Calculated properties

r2SCAN+rVV10 run on Sn(NMe2)4 adsorbed on bare Cu2O(111), coverage 0.81 per nm², intact finished: adsorption-induced deformation energy of the surface = 1.00 eV, deformation energy of the adsorbate = 2.03 eV, interaction term of the adsorption energy, with adsorbate and surface in their deformed geometries = -6.70 eV, ΔE_c,nl on adsorption (nonlocal dispersion term) = -1.05 eV
r2SCAN+rVV10 run on adsorbed MoO2Cl2 on Ge(111):H with every surface Ge site bearing one H, coverage 0.80 per nm², intact finished: adsorption-induced deformation energy of the surface = 0.01 eV, deformation energy of the adsorbate = 0.02 eV, interaction term of the adsorption energy, with adsorbate and surface in their deformed geometries = -0.36 eV, ΔE_c,nl on adsorption (nonlocal dispersion term) = -0.25 eV, change in zero-point energy upon adsorption = 0.01 eV, highest-frequency harmonic mode of the adsorbate = 1027 1/cm
r2SCAN+rVV10 run on SiMe4 adsorbed on Si(100)-(2×1), with one NH2 and one H on each dimer, and every NH2 on the same side of the row, coverage 0.85 per nm², intact finished: adsorption-induced deformation energy of the surface = 0.03 eV, deformation energy of the adsorbate = 0.01 eV, interaction term of the adsorption energy, with adsorbate and surface in their deformed geometries = -0.41 eV, ΔE_c,nl on adsorption (nonlocal dispersion term) = -0.26 eV
r2SCAN+rVV10 run on Hf(NMe2)4* on bare Ni(100), coverage 1.04 per nm², intact finished: adsorption-induced deformation energy of the surface = 0.64 eV, deformation energy of the adsorbate = 1.83 eV, interaction term of the adsorption energy, with adsorbate and surface in their deformed geometries = -5.94 eV, ΔE_c,nl on adsorption (nonlocal dispersion term) = -1.34 eV